DFT results

BEEF-vdW predicts that the LiZrPtGa (1 1 0) surface (F-43m) (film 8.9 angstroms in thickness) (remark: doubtful: it includes the strain energy of another functional's geometry) has a γ_surf of 1.62 J/m².
HSE06+D3 predicts that a free-standing 2D crystal of PbMnBr₄ (P2/m) (number of layers: 2) has an IP of 7.24 eV.
SCAN+rVV10 predicts that a Ti substitutional on Cr in MgMnCr₄Se₈ (I-4m2) (1 of 8 replaced) has a calculated largest spacing between adjacent energy levels near the Fermi level of 0.318 eV and a calculated ε(lowest unoccupied) − ε(highest occupied) of 0.250 eV.
HSE06 gives a P substitutional on Te (site 1 of 2) in Sc₄AsTe₃ (I4/mmm) (1 of 12 replaced) an energy of substitution of -0.75 eV.
r2SCAN gives the Ga₃N₂P (1 0 0) surface (C2) (film 15.2 angstroms in thickness) a γ_surf of 0.99 J/m².
Experiment gives NbSe2 (hexagonal, P63/mmc) a density of 6.3 g/cm³ (298 K). rVV10 gives NbSe₂ (Cmcm) a cell parameter a of 3.507 Å, a b lattice parameter of 6.066 Å, a cell parameter along the c axis of 13.00 Å, a mass per unit volume of 6.022 g/cm3, a mean NN distance of 2.638 Å and a mean interatomic distance between niobium and its 6 nearest neighbouring atoms of 2.640 Å.
PBEsol predicts that Sc substituting for Ca in CaCdPH (P63mc) (1 in 8) (remark: doubtful) has an energy of substitution of 1.12 eV.
PET-OMat-S (machine-learned potential) predicts that a neutral Ge vacancy (site 2 of 5) in Ge₅Si₇ (Pm) (supercell of 24 atoms, under silicon-rich conditions) has a formation energy E_f of 2.48 eV.
r2SCAN+D3(BJ) predicts that the (001) surface of LaPdGe2 (Cmcm) (4.4 Å film) has a WF of 3.97 eV.
LDA predicts that the (0001) surface of Mg3V2O8 (R-3m) (13.7 Å film) (remark: doubtful: it includes the strain energy of another functional's geometry) has a γ_surf of 1.72 J/m².
HSE06 gives a Br substitutional on O in scheelite-type HfGeO₄ (1 of 16 replaced) an energy of substitution of 7.43 eV.
MACE-MPA-0 (machine-learned potential) predicts that Zn3HgS2Se2 (C2) has a formation energy of -0.61 eV atom⁻¹.
optB88-vdW gives a free-standing 2D crystal of Mo₂Se₃Te (C2/m) (number of layers: 2) an electron band mass of 0.68 m₀.
optPBE-vdW predicts that LaScPd₂ (P4/mmm) has a DOS near E_F (about ±0.4 eV) of 0.886 states/eV per atom.
r2SCAN+D3(BJ) gives Sn₃TeSe₈ (R-3m) a formation energy of -0.32 eV atom⁻¹.
HSEsol predicts that the Co₂Hf₃Ge₄ (0 1 0) surface (C2/m) (film 6.0 angstroms in thickness) has a magnetic moment per atom of 0.33 μB per atom.
PBEsol predicts that a neutral Al vacancy (site 3 of 3) in TaCo₆Al₅ (Cmmm) (36-atom host supercell, chemical potentials taken from the elemental phases) has a formation energy E_f of 3.10 eV.
r2SCAN gives the RuAl₈ (0 0 1) surface (I4/mmm) (film 7.8 angstroms in thickness) a mean NN distance of 2.612 Å, an extent of the slab's atomic coordinates along the surface normal of 6.104 Å and a minimum atomic pair distance r_min of 2.424 Å.
PBEsol gives the (10-10) surface of ZnSnF6 (R-3) (6.0 Å film) a γ_surf of 0.49 J/m².
HSE06 gives Pd₆InSb (P-6m2) a formation energy of -0.61 eV atom⁻¹.
r2SCAN predicts that a neutral O interstitial in WSi₄C₅ (R3m) (40-atom host supercell, chemical potentials taken from the elemental phases) has a formation energy E_f of -0.75 eV.
PBEsol predicts that the BiGaSe₃ (0 1 0) surface (P2₁/m) (film 3.9 angstroms in thickness) has an IP of 5.85 eV.
r2SCAN predicts that a Pb substitutional on Al (site 4 of 4) in Al₃P₂As (P-4m2) (1 of 24 replaced) has an energy of substitution of 2.42 eV.
HSE06 gives a vanadium substitutional on W in a sheet of WOF₃ (1 of 4 replaced) a DOS near E_F (about ±0.4 eV) of 0.105 states/eV per atom, a spin polarization near E_F of -36.91 %, a total spin magnetic moment of the cell of 1 μB and a largest local spin magnetic moment μ_spin of 0.776 μB.